- Ag2Ni3Sn2 (C2/m): MACE-MPA-0 (machine-learned potential) volume per atom 17.7 A^3/atom